According to r2SCAN, YPd₂Si (Pnma, orthorhombic) has an electrical resistivity along the a axis at 300 K of 72 μΩ cm, a 300 K resistivity in the b direction of 44 μΩ cm and a resistivity ρ_c at T = 300 K of 98 μΩ cm.

According to PBEsol + spin-orbit coupling, Sc₂MgIr₄In (P4/mmm, tetragonal) has an electrical resistivity along the a axis at 300 K of 7.7 μΩ cm and a resistivity ρ_c at T = 300 K of 8.4 μΩ cm.